DFT results

crystal & symmetry & system & functional & remark & result \\
\hline
intermetallic PdCu3 & P63/mmc & neutral interstitial N atom, 24-atom supercell, Pd-rich conditions & r²SCAN+rVV10 & doubtful & defect formation enthalpy ΔHf 1.32 eV \\
α-cristobalite GeO2 & P41212 & In substituting for Ge, 1 in 8 & DFT (PBEsol) & - & substitution energy 3.53 eV \\
intermetallic YRh2Sn & I4/mmm & - & DFT (PBEsol) & - & bulk modulus K 154 GPa \\
cesium indium bromide CsInBr2 & C2/c & neutral Br vacancy, 32 atoms per supercell & DD-r²SCANH & doubtful & calculated largest energy gap near the Fermi level 2.316 eV \\
Ga2AlPAs2 & C2/m & - & HSE06 hybrid DFT & - & calculated band gap 0.00 eV \\
Ge2N2O & Cm & Zn substituting for Ge, 1 in 12 & DFT-LDA & - & net μ_spin per cell 2 μ_B; maximum local spin moment 0.741 μ_B \\
Rb2HgO2 & I4/mmm & F substituting for O, 1 in 18 & HSE06 hybrid DFT & - & calculated largest energy gap near the Fermi level 2.398 eV; calculated HOMO-LUMO energy gap ΔEHL 2.398 eV; net μ_spin per cell 1 μ_B; maximum local spin moment 0.545 μ_B \\
intermetallic Ta2WMo & F-43m & Ag substituting for Mo, 1-in-8 replacement & r2SCAN meta-GGA & doubtful & substitution energy 2.31 eV \\
tungsten rhenium sulfide WReS4 & P-1 & nanosheet, 2-layer slab & HSE06+D3(BJ) & - & electron affinity 5.63 eV \\
KPH & P1 & - & DFT (PBEsol) & - & calculated band gap 1.82 eV \\
Cd2ZnS3 & Pmn21 & (010) surface, 12.1 Å film & DFT (PBEsol) & - & electron affinity 4.28 eV \\
ZnNb4C2P & P-6m2 & Ga substituting for Zn, 1-in-4 replacement & SevenNet-l3i5 (machine-learned potential) & - & substitution energy -0.69 eV \\